An O atom (bonded to 2 In and 1 Ga at 1.81 to 2.15 Å) in amorphous InGaZnO4 of low density (4.75 g/cm³) (defect-free, quenched sample 7) was studied in DFT-r2SCAN (remark: such values missed their lab check; a learned potential made the glass), where its nuclear quadrupole coupling constant C_Q of ¹⁷O equals -4.08 MHz and its EFG asymmetry parameter η equals 0.72.

Within LAK on r2SCAN geometries, the metal atom (of those within 4 Å) whose 1s level changes most at interstitial H (charge +1) in amorphous In-Ga-Zn oxide (In:Ga:Zn = 3:1:1) (remark: such values missed their lab check, which had only other elements; a learned potential made the glass; some sites include a lasting rearrangement of the glass) is found to have a mean magnitude of the ¹¹⁵In quadrupolar coupling constant C_Q over 11 sites where that atom is In of 234 MHz, a lowest absolute value of C_Q(¹¹⁵In) across 11 sites occupied by indium of 150 MHz, a highest absolute value of C_Q(¹¹⁵In) across 11 sites occupied by indium of 309 MHz, a SD (1σ) of abs(C_Q) for ¹¹⁵In over 11 In sites of 63 MHz, a 4-site mean of the magnitude of C_Q = eQV_zz/h for In-115 bound to 5 O of 237 MHz and a 6-site mean of the magnitude of C_Q = eQV_zz/h for In-115 bound to 6 O of 222 MHz.

a single germanium atom on the (0001) face of ruthenium was studied in RPBE (remark: not checked against measurements), where its adsorption energy referenced to the isolated gas-phase atom (negative if bound) equals -4.407 eV.

the reaction of Al(N(CH3)2)2* with TaCl5* to form Al(N(CH3)2)2Cl* and TaCl4* on Al-terminated Al3Ta(110) was studied in harmonic transition-state theory on r2SCAN+rVV10//rev-vdW-DF2 (remark: the same calculation in rev-vdW-DF2 missed its lab check on barriers; the program warned about an electronic state), where its log10 of the reverse rate coefficient in s⁻¹ per surface site at 300 °C, for unit coverages of the reacting species equals -2.0.

An O atom (bonded to 1 In and 2 Ga; 2.59 Å from the defect) at an O vacancy holding two H (charge 0; as two H on metals; the missing O was bonded to 4 Ga; nearest metals Ga at 1.6 Å, Ga at 2.1 Å, Ga at 2.3 Å, Ga at 2.3 Å and Ga at 3.2 Å) in amorphous ternary oxide containing indium and gallium in a mole ratio of 1 to 2 was studied in DFT-r2SCAN (remark: such values missed their lab check; a learned potential made the glass), where its nuclear quadrupole coupling constant C_Q of ¹⁷O equals 4.78 MHz and its EFG asymmetry parameter η equals 0.37.

a slab model of the monoclinic HfO2 (-111) surface (P21/c, free-standing, 6 cation layers) (bare, defects per 44 Å²: 1 Ca on Hf and 1 V_O, dopant position: cation layer 2 (surface = 1)) was studied in r2SCAN on r2SCAN+rVV10 geometries (remark: the same calculation in r2SCAN+rVV10 missed its lab check), where its segregation energy from the film's middle (negative if favorable) equals -0.360 eV per Ca.

Within r2SCAN+rVV10 with HSE06 band edges, Zn-site Ge in zinc-blende TeZn is found to have a zero-phonon transition energy for electron capture by the q = +1 defect of 1.46 eV, a Franck–Condon shift for electron capture at charge +1 of 0.26 eV, an average phonon energy ⟨ħω⟩ for electron trapping at a defect of charge +1 of 18 meV, a S (Huang–Rhys, lower bound) for e⁻ capture at q = +1 of 14.7, a classical NMP barrier (e⁻ capture, initial charge state +1) of 1.40 eV and a spectral width of the emission at T = 300 K (e⁻ capture, initial q = +1) of 0.28 eV.

Within ωB97X-D3(BJ), gaseous ZrCl3(NHtBu)⁻ (doublet, anion of: (tert-butylamido)trichlorozirconium) is found to have a ∠(Cl–Zr–N)_max of 118 deg.

Within transition-state theory on HSE06-D3(BJ)//r2SCAN+rVV10, the reaction BuCCH → C6H9* + H* (by C-H scission, opening one of the surface's Si-O bonds; BuCCH = 1-hexyne) on methylated a-SiO2 representing SiOCH, with surface densities of 2.8 nm⁻² for Si-CH3 and 1.4 nm⁻² for OH (surface cell area 1.45 nm², p = 10 Pa) (remark: r2SCAN+rVV10 missed its lab check on sticking probabilities; one patch of a glass that a learned potential made; the product can fall back, so it assumes a further step that takes 1 s; the slab may have a lower form; with estimated vibrations) is found to have a log10(r_net / s⁻¹) per site at 150 °C, competing reactions neglected of -20.3, a log10(r_net / s⁻¹) per site at 250 °C, competing reactions neglected of -16.7, a log10(r_net / s⁻¹) per site at 350 °C, competing reactions neglected of -14.1 and a log10(r_net / s⁻¹) per site at 450 °C, competing reactions neglected of -12.6.

Within rev-vdW-DF2 on r2SCAN+rVV10 geometries, the reaction Si-F + H2 → Si-H + HF of one molecule with one Si-F bond in 7 at.% F-doped silica glass (SiOF) modeled as Si36F8O68 (typical-bond average, N = 3) (remark: barely checked against measurements; the glass is a bond-switching model; probably about 0.2 eV too low, to judge by coupled cluster on molecules) is found to have an ETS (vs. free gas + empty glass) of 2.47 eV and a reaction barrier measured from the molecule's most stable state beside the bond of 2.58 eV.

Within optB88-vdW//r2SCAN+rVV10, HfCl4 adsorbed on a full inhibitor layer of 3-hexyne (bound by hexyne → C6H9* + ½ H2; 3.3 per nm²) on clean molybdenum (110) surface (slab cell with a surface area of 1.54 nm²) (remark: not checked against measurements) is found to have a molecular adsorption energy (negative if bound) of -0.61 eV.

Within B3LYP-D4/C-PCM with 12 explicit outer waters, the aqueous [MoO2(C6H4NO2)(OH)(H2O)] complex (octahedral, singlet, ligand bound by 1 carboxyl O and 1 ring N; ligand, in any protonation state: picolinate) (remark: a structure keeps a stray imaginary mode) is found to have an average bond distance between Mo and the carboxyl O of the ligand of 2.063 angstrom, a Mo–N(ligand ring) bond length (mean) of 2.321 angstrom, an average Mo=O bond length of 1.716 angstrom, a mean Mo–O(hydroxo) distance of 1.874 angstrom, a mean Mo–O(water) bond distance of 2.258 angstrom and a number of H-bonds donated to outer-shell waters of 3.

Within r2SCAN+rVV10, wurtzite-structure Al0.75Sc0.25N with 8.33% of its cation sites occupied by Lu (zero external stress, single Al32Sc12Lu4N48 SQS cell, lowest-lying free (unconstrained) switching path found, 48-f.u. cell) is found to have a V‡ per cation site of 23.53 Å3, a c/a ratio in the transition-state geometry of 1.508 and a theoretical energy gap (at the transition state) of 3.08 eV.

the reaction cyclo[CH2CH2CH2CH2CH2CH2]* → cyclo[CH2CH2CH2CH2CH2CH]* + H* on Co(0001) was studied in RPBE//rev-vdW-DF2 (remark: the reactant is unbound in this method, so this means little), where its ETS − EIS, with the adsorbed reactant as initial state equals 1.18 eV.

an isolated pair of neutral I and Hg atoms (lowest electronic state found, head-on collision, by centre-of-mass energy) was studied in scalar-relativistic Hartree-Fock (remark: not checked against measurements), where its minimum approach distance at an energy of 1000 eV equals 0.783 angstrom and its minimum approach distance at an energy of 3000 eV equals 0.574 angstrom.

Within DFT-r2SCAN, Si-doped ZnO (P63mc, 6.25% of Zn sites substituted, 2.6×10²¹ cm⁻³) (periodic neutral impurities, r2SCAN lattice of the undoped host, spin-orbit coupling neglected) (remark: the same calculation in HSE06 missed its lab check) is found to have a theoretical band-gap change ΔEg for jellium electron doping of the pure host to the same carrier concentration of -0.115 eV, an optical bandgap increase of the undoped host with as many excess electrons in a homogeneous neutralizing background of 2.667 eV, an electron optical mass in the jellium-doped pure host at equal carrier density of 0.705 mₑ and a bare plasma frequency ωp of the dopant-free host with equally many electrons in jellium of 3.22 eV.

chd adsorbed on Mo/N-terminated β-Mo2N(001) (chd: 1,3-cyclohexadiene) was studied in rev-vdW-DF2 (remark: this method missed its lab check on binding energies), where its harmonic Gibbs free energy of adsorption at 10 Pa and 200 °C equals -1.37 eV, its harmonic Gibbs free energy of adsorption at 10 Pa and 300 °C equals -1.08 eV and its harmonic Gibbs free energy of adsorption at 10 Pa and 400 °C equals -0.79 eV.

an O vacancy in a stack of amorphous HfO2 between TiN(001) electrodes with 5.2 more O per nm² (2.1 Å from the electrode's outer plane at interface 1, at a site bonded to 1 Hf + 1 Ti, 8.6×10¹³ per cm²) was studied in LAK (remark: one site in one model; only its sign was checked against measurements), where its shift of the metal/oxide barrier for electrons (positive toward higher effective work function) equals -0.24 eV.

Within scalar-relativistic r2SCAN, a neutral Y atom interacting with a neutral Xe atom in vacuum (Xe → Y (at rest), vs. E_lab, classical scattering on the repulsive part of V(r), lowest state found) (remark: not checked against measurements) is found to have a Sn(E = 248 eV) of 725 eV Å², a Sn(E = 743 eV) of 1300 eV Å², a Sn(E = 2477 eV) of 2290 eV Å² and a Sn(E = 7430 eV) of 3650 eV Å².

Al at the coincidence interface of Cu(111) with Ta-terminated WC-type TaN(0001) (substituting on the most compressed Cu site, one solute atom per 0.66 nm², matched at 4:3 surface cells, rotated by 30°, TaN strained by -0.6% and -0.6%) was studied in DFT-r2SCAN (remark: not checked against measurements; an idealized interface, with no sites tried inside the TaN), where its segregation energy relative to a substitutional site in bulk Cu (negative = favorable segregation) equals -0.04 eV.

Within LAK + Boltzmann transport with a constant relaxation time, Se3Ta2 (P21/m) (geometry optimized at the r²SCAN level, axis convention b < a < c) (remark: the same calculation in r2SCAN missed its lab check on Hall coefficients for a constant mean free path; a component's sign depends on the scattering that is assumed; so anisotropic that a polycrystal's value can lie far from the mean) is found to have an orientationally averaged weak-field ordinary Hall coefficient at 295 K of 3.42 ×10⁻¹⁰ m³/C.

Within LAK on r2SCAN geometries, an In atom (bonded to 5 O; 2.83 Å from the defect) at interstitial H (charge -1; as H on metal; nearest metals Ga at 1.5 Å, Ga at 2.7 Å, In at 2.8 Å, Ga at 3.0 Å and Ga at 3.0 Å) in amorphous In-Ga-Zn oxide (In:Ga:Zn = 1:2:1) (remark: such values missed their lab check, which had only other elements; a learned potential made the glass; usually not the lowest form at this charge; includes a lasting rearrangement of the glass) is found to have a quadrupole coupling constant C_Q of ¹¹⁵In of -232 MHz.

Within r2SCAN on r2SCAN+rVV10 geometries, reacted F2 (split into 2 × F (on Hf)) on HfO2 (amorphous, 6.7 surface OH per nm²) (surface coverage 0.84 nm⁻²) (remark: one small patch, and a learned potential made the glass; other products may be lower) is found to have a ΔVL on adsorption with respect to the adsorbate-free substrate of 0.52 eV.

Within ωB97M-V/SMD//B3LYP-D4, the second intermediate in the aqueous cleavage of the Si-Si bond of SiH(OH)-SiH2 in the ring SiH(OH)(SiH2)4 (a cluster model of amorphous silicon) by F⁻ (3 further explicit waters, etchant at 1 mol/L, associative path; at this point: with the bond broken and a new group on the center) is found to have an intrinsic atomic orbital partial charge on the central silicon atom of 1.29 e, an IAO charge on the leaving Si of -0.35 e and a Wiberg bond order (WBO) of the new silicon–fluorine bond of 0.59.